Simulation summary

SevenNet-l3i5 (machine-learned potential) run on In3Ga3TeSe5 (Pm) finished: bulk modulus = 40 GPa